{"formula": "Li4MnCo3O8", "sg": "R-3m", "xc": "PBE", "largest spin moment on one atom [μB]": 1.976, "energy relative to the P2/m structure [meV/atom]": -19.22}
{"formula": "CoFe2O4", "sg": "Fd-3m", "case": "-2% biaxial strain in the (001) plane", "xc": "PBE+U", "largest spin moment on one atom [μB]": 4.331}
{"formula": "CrN (chromium nitride)", "sg": "I4/mmm", "case": "(001) in-plane biaxial strain of +2.4%, no out-of-plane cell relaxation", "xc": "PBEsol", "largest spin moment on one atom [μB]": 2.203, "measured": "unstrained CrN (phase not stated): ordered moment = 2.4 μB (for Cr, 77 K)"}
{"formula": "Mg3Cr4O6F6", "sg": "I-43m", "xc": "r2SCAN", "largest spin moment on one atom [μB]": 2.940}
{"formula": "CaMnN2", "sg": "P63/mmc", "case": "+1.5% biaxial strain in the (11-20) plane", "xc": "rSCAN", "largest spin moment on one atom [μB]": 3.068}
{"formula": "MnS (manganese sulfide)", "sg": "P63/mmc", "case": "-0.8% [11-20] uniaxial strain", "xc": "PBE", "largest spin moment on one atom [μB]": 3.798, "measured": "unstrained MnS (α, Fm-3m): ordered moment = 5 μB (for Mn, 4.2 K)"}
{"formula": "Ba2MnVO6", "sg": "Fm-3m", "xc": "PBE+U", "largest spin moment on one atom [μB]": 4.040}
{"formula": "Fe2GaO4", "sg": "Imma", "case": "biaxially strained by +1.2% in the (001) plane", "xc": "PBE", "largest spin moment on one atom [μB]": 3.309, "energy relative to the unstrained cell [meV/atom]": 1.624, "mean in-plane stress, positive in tension [GPa]": 2.012}